DFT results

* Mg3Zn3S2Se4 (space group Cm), -1% uniaxial strain along [010]: HSE lattice parameter a 15.01 Å, unit-cell edge length b 4.020 Å, lattice parameter c 9.664 Å, mass density 3.827 g/cm3, average nearest-neighbor distance 2.429 Å, shortest bond length from Se to its first coordination sphere 2.452 Å
* Ag2Zn2TeO6 (space group C2/m), at 8 GPa: GGA-PBEsol (remark: without LO-TO splitting) ω_max(Γ) 624 cm^-1
* BaAu2AgZn2 (space group P-3m1): rSCAN (remark: doubtful: it includes the strain energy of another functional's geometry) heat of formation -0.43 eV/atom
* Y2LuAlS6 (space group R3): MACE-MPA-0 (machine-learned potential) heat of formation -1.77 eV/atom
* tetragonal B2NP (space group P-4m2), under biaxial strain of +1.5% in the (110) plane: evGW0@r²SCAN calculated bandgap energy 2.16 eV
* monoclinic Ga3AlN3Sb (space group Cm), at the lattice parameters of In3AlN3Sb: GGA-PBEsol density of states N(E) averaged over approximately EF ± 0.2 eV 0.101 states/eV per atom
* orthorhombic In5AlN6 (space group Cmmm): GGA-PBEsol (remark: without LO-TO splitting) ω_max(Γ) 577 cm^-1
* 2H-tungsten(IV) selenide (space group P63/mmc): MS-PBEl calculated bandgap energy 1.14 eV [lab value: band gap = 1.2 eV (layer-type)]
* cubic MgAu2Sn (space group Fm-3m): vdW-DF-cx mean atomic volume 19.3 Å³/atom
* cubic Ta3PtN (space group Pm-3m): rVV10 frequency of the lowest Γ-point optical mode (negative values denote imaginary frequencies) 86.69 cm^-1
* Ba6HfO8 (space group Fm-3m): OFR2 heat of formation -2.89 eV/atom
* tetragonal TiRh2Ge2 (space group I4/mmm): PET-OMat-S (machine-learned potential) frequency of the lowest Γ-point optical mode (negative values denote imaginary frequencies) 54.79 cm^-1
* rhombohedral VRuCoSi3 (space group R3m), under biaxial strain of -2% in the (0001) plane: HISS density of states N(E) averaged over approximately EF ± 0.2 eV 0.318 states/eV per atom, strain energy 12.33 meV/atom, average in-plane normal stress (+ tensile, − compressive) -7.373 GPa
* cubic HfRhIrSn (space group F-43m): HSE (remark: doubtful: the cell is unstable against strain in DFT) stiffness matrix element C11 110.4 GPa, stiffness matrix element C12 260.6 GPa, stiffness matrix element C44 77.29 GPa
* Al3NPAs (space group Imm2), at 5 GPa: PET-MAD-S 1.6 (machine-learned potential) mean atomic volume 16.4 Å³/atom
* monoclinic C3BrN (space group P21/m): HSE06+D3 mean atomic volume 20.4 Å³/atom